The reaction Si-C + HF → Si-F + H-C of one molecule with one Si-C bond in amorphous SiOC (9 at.% C, no H, modeled as Si$_{42}$C$_{10}$O$_{64}$) (at one 1.89 Å bond picked as typical, with the attacked Si bonded to 2 O and 2 C, and the leaving C to 4 Si at angles of 82°, 112° and 120° to the bond, with the molecule beside it, before it reacts) was studied in r2SCAN+rVV10 (remark: the glass is a bond-switching model), where its r(Si_attacked–C_leaving) equals 1.89 Å, its distance from the molecule-derived F to the attacked Si site equals 4.28 Å, its separation between the incoming molecule's F and the transferred H equals 0.94 Å and its distance between the leaving C and the transferred H equals 5.31 Å.
The reaction Si-C + H2O → Si-OH + H-C of one molecule with one Si-C bond in amorphous hydrogenated silicon carbonitride (a-SiCN:H) containing 39 at.% hydrogen (Si$_{36}$N$_{22}$C$_{28}$H$_{54}$ model) (in the cleavage product of one 1.92 Å bond selected for a low-lying TS, attacked Si originally coordinated to 2 N and 2 C, departing C to 1 H and 3 Si at 93°, 102° and 146° relative to that bond) was studied in r2SCAN+rVV10 (remark: the glass is a bond-switching model), where its r(Si_attacked–C_leaving) equals 3.06 Å, its distance from the molecule-derived O to the attacked Si site equals 1.66 Å, its separation between the incoming molecule's O and the transferred H equals 1.83 Å and its distance between the leaving C and the transferred H equals 1.09 Å.
Within r2SCAN+rVV10, the reaction Si-C + H2 → Si-H + H-C of one molecule with one Si-C bond in hydrogenated amorphous silicon carbide (SiC:H) with 42% H (modelled as Si40C44H60) (at one 1.89 Å bond picked as typical, with the attacked Si bonded to 4 C, and the leaving C to 2 H and 2 Si at angles of 105°, 107° and 115° to the bond, with the molecule beside it, before it reacts) (remark: the glass is a bond-switching model) is found to have a r(Si_attacked–C_leaving) of 1.88 Å, a Si–H attack distance (target atom to the attacking atom of the molecule) of 4.30 Å, an attacking hydrogen–transferred hydrogen separation of 0.75 Å and a distance between the leaving C and the transferred H of 3.29 Å.
Within r2SCAN+rVV10, the reaction Si-C + H2 → Si-H + H-C of one molecule with one Si-C bond in a-SiOCN containing 11 at.% H (Si$_{40}$O$_{40}$N$_{18}$C$_{10}$H$_{14}$ cell) (at one 1.84 Å bond picked as typical, with the attacked Si bonded to 1 O, 2 N and 1 C, and the leaving C to 2 H and 2 Si at angles of 106°, 113° and 114° to the bond, in the product) (remark: the glass is a bond-switching model) is found to have a r(Si_attacked–C_leaving) of 2.77 Å, a Si–H attack distance (target atom to the attacking atom of the molecule) of 1.46 Å, an attacking hydrogen–transferred hydrogen separation of 2.28 Å and a distance between the leaving C and the transferred H of 1.08 Å.
The reaction Si-C + NH3 → Si-NH2 + H-C of one molecule with one Si-C bond in amorphous hydrogenated silicon carbonitride (a-SiCN:H) containing 21 at.% hydrogen (Si$_{46}$N$_{32}$C$_{26}$H$_{28}$ model) (after reaction at a single typical site (originally: bond length 1.9 Å, attacked Si with 2 N and 2 C neighbors, departing C with 2 H and 2 Si at 107°, 110° and 112° to the bond)) was studied in r2SCAN+rVV10 (remark: the glass is a bond-switching model), where its r(Si_attacked–C_leaving) equals 3.41 Å, its distance from the molecule-derived N to the attacked Si site equals 1.69 Å, its separation between the incoming molecule's N and the transferred H equals 2.04 Å and its distance between the leaving C and the transferred H equals 1.07 Å.